First-principles data

ωB97M-V without VV10//ωB97X-D3(BJ) run on gaseous Ru(C2H4)(CO)2, name: dicarbonyl(ethylene)ruthenium (remark: not checked against measurements) finished: orientationally averaged static electronic polarizability = 13.9 Å³
ωB97M-V without VV10//ωB97X-D3(BJ) run on gaseous GeF3(OH), name: trifluoro(hydroxy)germane (remark: not checked against measurements) finished: orientationally averaged static electronic polarizability = 4.73 Å³
ωB97M-V without VV10//ωB97X-D3(BJ) run on gaseous Pd(CO)4, name: tetracarbonylpalladium (remark: not checked against measurements) finished: orientationally averaged static electronic polarizability = 13.7 Å³
ωB97M-V without VV10//ωB97X-D3(BJ) run on gaseous IF7, name: iodine heptafluoride (remark: not checked against measurements) finished: orientationally averaged static electronic polarizability = 6.83 Å³
ωB97M-V without VV10//ωB97X-D3(BJ) run on gaseous Zr(SiH3)Cl3, name: trichloro(silyl)zirconium (remark: not checked against measurements) finished: orientationally averaged static electronic polarizability = 17.6 Å³
ωB97M-V without VV10//ωB97X-D3(BJ) run on gaseous WI, name: tungsten monoiodide (remark: not checked against measurements) finished: orientationally averaged static electronic polarizability = 13.8 Å³
ωB97M-V without VV10//ωB97X-D3(BJ) run on gaseous OsI2, name: osmium diiodide (remark: not checked against measurements) finished: orientationally averaged static electronic polarizability = 17.7 Å³
ωB97M-V without VV10//ωB97X-D3(BJ) run on gaseous Hf(OH), name: hydroxohafnium (remark: not checked against measurements) finished: orientationally averaged static electronic polarizability = 13.9 Å³
ωB97M-V without VV10//ωB97X-D3(BJ) run on gaseous SiH3(OAc), name: (acetato)silane (remark: not checked against measurements) finished: orientationally averaged static electronic polarizability = 8.59 Å³
ωB97M-V without VV10//ωB97X-D3(BJ) run on gaseous NiFCl, name: chlorofluoronickel (remark: not checked against measurements) finished: orientationally averaged static electronic polarizability = 5.74 Å³
ωB97M-V without VV10//ωB97X-D3(BJ) run on gaseous AlCl(PH3), name: chloro(phosphine)aluminium (remark: not checked against measurements) finished: orientationally averaged static electronic polarizability = 12.9 Å³
ωB97M-V without VV10//ωB97X-D3(BJ) run on gaseous As(NH2)2, name: diamidoarsenic (remark: not checked against measurements) finished: orientationally averaged static electronic polarizability = 7.92 Å³
ωB97M-V without VV10//ωB97X-D3(BJ) run on gaseous Hf(OiPr)2, name: diisopropoxohafnium (remark: not checked against measurements) finished: orientationally averaged static electronic polarizability = 23.5 Å³
ωB97M-V without VV10//ωB97X-D3(BJ) run on gaseous MoF5(OH), name: pentafluoro(hydroxo)molybdenum (remark: not checked against measurements) finished: orientationally averaged static electronic polarizability = 7.93 Å³
ωB97M-V without VV10//ωB97X-D3(BJ) run on gaseous SnH3(NH2), name: amidotrihydridotin (remark: not checked against measurements) finished: orientationally averaged static electronic polarizability = 7.62 Å³
ωB97M-V without VV10//ωB97X-D3(BJ) run on gaseous Ga(OMe)2, name: dimethoxogallium (remark: not checked against measurements) finished: orientationally averaged static electronic polarizability = 10.5 Å³
ωB97M-V without VV10//ωB97X-D3(BJ) run on gaseous AlS, name: aluminium monosulfide (remark: not checked against measurements) finished: orientationally averaged static electronic polarizability = 9.31 Å³
ωB97M-V without VV10//ωB97X-D3(BJ) run on gaseous ReCl, name: rhenium monochloride (remark: not checked against measurements; a ground state's spin is unsure) finished: orientationally averaged static electronic polarizability = 10.7 Å³
ωB97M-V without VV10//ωB97X-D3(BJ) run on gaseous MoO2Cl(OEt), name: chloro(ethoxo)dioxomolybdenum (remark: not checked against measurements) finished: orientationally averaged static electronic polarizability = 12.9 Å³
ωB97M-V without VV10//ωB97X-D3(BJ) run on gaseous SiH3(NCO), name: (isocyanato)silane (remark: not checked against measurements) finished: orientationally averaged static electronic polarizability = 7.28 Å³
ωB97M-V without VV10//ωB97X-D3(BJ) run on gaseous V(SH), name: (sulfanyl)vanadium (remark: not checked against measurements) finished: orientationally averaged static electronic polarizability = 13.4 Å³
ωB97M-V without VV10//ωB97X-D3(BJ) run on gaseous InClBr2, name: dibromochloroindium (remark: not checked against measurements) finished: orientationally averaged static electronic polarizability = 13.9 Å³
ωB97M-V without VV10//ωB97X-D3(BJ) run on gaseous Ru(NH2)2, name: diamidoruthenium (remark: not checked against measurements; a ground state's spin is unsure) finished: orientationally averaged static electronic polarizability = 9.57 Å³
ωB97M-V without VV10//ωB97X-D3(BJ) run on gaseous ZnMe(OSiMe3), name: methyl(trimethylsiloxo)zinc (remark: not checked against measurements) finished: orientationally averaged static electronic polarizability = 15.3 Å³